Calculated properties

diamond-cubic germanium (space group No. 227), point defect H_i, overall spin moment 0 μB when the defect charge is +1, 1 μB when it is 0 / DD-r²SCAN (remark: one charge is never the lowest (negative U); depends on the cell's size; from an extrapolated curve; such barriers missed their lab check, and real ones can be far lower) / Eb,p (classical, CC diagram, q = 0 before capture) 1.52 eV
monoclinic hafnium oxide, point defect Sn_Hf, charge +1, spin 1/2, about C1 symmetry, nucleus: Sn with 7 O at 2.03 to 2.33 Å, part of the defect, 2.16 Å from the atom with the most spin / r²SCAN on HSE06 geometries / net spin within the atom's Voronoi cell -0.006 electrons
a-Si3N4 with 4.3 NH2/nm² and 4.3 NH/nm², reaction N-H* + HfCp2Cl2 → N-Hf(C5H5)2Cl* + HCl (HfCp2Cl2 = dichlorobis(cyclopentadienyl)hafnium), cell footprint 1.16 nm², gas pressure set to 10 Pa / transition-state theory on optB88-vdW//r²SCAN+rVV10 (remark: r2SCAN+rVV10 missed its lab check on sticking probabilities; its edge-sharing tetrahedra may be unusually reactive; one patch of a glass that a learned potential made; the slab has a lower form) / log10 of the reactive sticking coefficient at 250 °C -5.6
C16 Zr2Ni, r2SCAN-optimized geometry / r²SCAN + Boltzmann transport with a constant mean free path (remark: this method missed its lab check; the mean Hall coefficient's sign depends on the scattering that is assumed; the bands' parts of the mean Hall coefficient nearly cancel, so unequal scattering could change even its sign) / ordinary RH at 295 K (H ∥ a, low-field limit, negative if electron-like) 1.15 ×10⁻¹⁰ m³/C / initial slope dρ_H/dB of the ordinary Hall resistivity at 295 K for B ∥ c (negative if electron-like) -1.17 ×10⁻¹⁰ m³/C / direction-averaged ordinary low-field Hall coefficient RH at 295 K (negative for electrons) 0.377 ×10⁻¹⁰ m³/C
bare C54-TiSi2(001), surface Ti atom (bonded to H and 8 Si; 0.1 Å below the adsorbate-free surface's top heavy atom) beside intact adsorbed acetone, coverage 0.64 per nm² / PBEsol ΔSCF on r²SCAN+rVV10 geometries (remark: its lab check passed, but had no case like this; the thin slab distorts; the surface is metastable, as it has a lower form) / XPS chemical shift of Ti 2p3/2 from the substrate component 0.33 eV
amorphous Hf0.5Zr0.5O2 on an amorphous SiO2 substrate, mean line of the regular Si atoms inside the amorphous SiO2 in a stack / r²SCAN ΔSCF on HSE06 geometries (remark: one small model of the interface) / Si 2p photoelectron binding energy Eb (from the a-Hf0.5Zr0.5O2 valence-band top, scale anchored to one experimental line) 100.86 eV
gaseous TaCl2(NMe2), name: dichloro(dimethylamido)tantalum / binary-encounter-Bethe (BEB) theory on Hartree-Fock orbitals with an ωB97M-V threshold (remark: not checked against measurements; Hartree-Fock's electronic state may differ from DFT's; a ground state's spin is unsure; spin-contaminated) / total ionisation cross section σ_ion for 50 eV electrons 17.9 Å² / total ionisation cross section σ_ion for 70 eV electrons 18.7 Å² / total ionisation cross section σ_ion for 100 eV electrons 18.0 Å² / total ionisation cross section σ_ion for 200 eV electrons 14.1 Å² / total ionisation cross section σ_ion for 500 eV electrons 8.22 Å² / total ionisation cross section σ_ion for 1000 eV electrons 4.96 Å²
bare W(110) versus amorphous Si3N4 with surface densities of 4.3 nm⁻² NH2 and 4.3 nm⁻² NH, initial uptake of tetrakis(dimethylamido)hafnium after the inhibitor trimethoxy(propyl)silane (100 Pa; a layer with a one-molecule gap in each cell wherever it stays), under 10 Pa of precursor / transition-state theory on r²SCAN+rVV10 (no better than guessing on published processes) (remark: this method missed its lab check on sticking probabilities; first steps on ideal surfaces, not a film's selectivity; one patch of a glass that a learned potential made; the slab has a lower form; this approach missed its lab check on selectivity) / log10 of the ratio of the uptake rate on W(110) to that on Si3N4 at 150 °C 0.8